Computed values

When Li3Mn5Te8 (P-4m2) is calculated with r2SCAN meta-GGA, the bulk modulus is 29 GPa.
When Pa2Fe3Co (P63/mmc) is calculated with r2SCAN meta-GGA, the bulk modulus is 128 GPa.
When cubic osmium titanium silicide Os2TiSi (Fm-3m) is calculated with r2SCAN meta-GGA, the bulk modulus is 299 GPa.
When Li2ZnTe2 (Fdd2) is calculated with r²SCAN+rVV10, the bulk modulus is 30 GPa.
When cubic Cu3Ge4O12Sr (Im-3) is calculated with r²SCAN+U, the bulk modulus is 230 GPa.
We ran r2SCAN meta-GGA on monoclinic S2Sc5Se4 (C2/m) and found that its bulk modulus is 77 GPa.
We ran r2SCAN meta-GGA on hexagonal BaLa4O13Si3 (P-6) and found that its bulk modulus is 122 GPa.
We ran r2SCAN meta-GGA on orthorhombic bismuth iridate (Imma) and found that its bulk modulus is 196 GPa.
We ran r²SCAN+rVV10 on rhombohedral Ba6Cd7Ge30K2Sn9 (R3) and found that its bulk modulus is 51 GPa.
When rhombohedral potassium barium bismuth oxide K3Ba2Bi5O15 (R-3m) is calculated with r²SCAN+rVV10, the bulk modulus is 127 GPa.
When CdIr2Se4 (C2/m) is calculated with r2SCAN meta-GGA, the bulk modulus is 67 GPa.
When HgPt3S4 (P21/c) is calculated with r²SCAN+rVV10, the bulk modulus is 88 GPa.
We ran r2SCAN meta-GGA on tetragonal Ac2H4S2Sr (I4/mmm) and found that its bulk modulus is 59 GPa.
We ran r2SCAN meta-GGA on triclinic GeHfO5Pb (P-1) and found that its bulk modulus is 84 GPa.
We ran r2SCAN meta-GGA on NaSrTaWO6 (P4mm) and found that its bulk modulus is 212 GPa.
We ran r2SCAN meta-GGA on chalcopyrite BeGeN2 and found that its bulk modulus is 209 GPa.
When orthorhombic Cd5I4P2 (C222) is calculated with r²SCAN+rVV10, the bulk modulus is 28 GPa.
We ran r2SCAN meta-GGA on orthorhombic BrLu3O4 (Cmcm) and found that its bulk modulus is 123 GPa.
When rhombohedral C3ClSTa4 (R3m) is calculated with r2SCAN meta-GGA, the bulk modulus is 86 GPa.
We ran r²SCAN+rVV10 on triclinic Ge3Na7Se7 (P-1) and found that its bulk modulus is 27 GPa.
We ran r2SCAN meta-GGA on monoclinic lithium praseodymium oxide LiPrO2 (P2_1/c) and found that its bulk modulus is 113 GPa.
When Fe2NiSi (F-43m) is calculated with r2SCAN meta-GGA, the bulk modulus is 211 GPa.
When tetragonal iron trialuminide (P4_2/mnm) is calculated with r2SCAN meta-GGA, the bulk modulus is 121 GPa.
When In8AsP7 (F-43m) is calculated with r²SCAN+rVV10, the bulk modulus is 69 GPa.
We ran r²SCAN+rVV10 on tetragonal Cd3S2Se (I4/mmm) and found that its bulk modulus is 81 GPa.
We ran r²SCAN+rVV10 on orthorhombic potassium copper selenide K2Cu3Se3 (Cmc2_1) and found that its bulk modulus is 34 GPa.
We ran r2SCAN meta-GGA on trigonal ClHf2N2 (P-3m1) and found that its bulk modulus is 117 GPa.
We ran r²SCAN+U on rhombohedral Ca2Fe3O24P6Sb (R3) and found that its bulk modulus is 108 GPa.
We ran r2SCAN meta-GGA on monoclinic AuCaO6PtRh (P2/m) and found that its bulk modulus is 193 GPa.
We ran r2SCAN meta-GGA on tetragonal intermetallic MgTiNi2Bi2 (I-42d) and found that its bulk modulus is 100 GPa.
When monoclinic Ba3Ca2Ge2N6 (C2/m) is calculated with r2SCAN meta-GGA, the bulk modulus is 80 GPa.
When orthorhombic intermetallic Re3CoOs (Pmma) is calculated with r2SCAN meta-GGA, the bulk modulus is 347 GPa.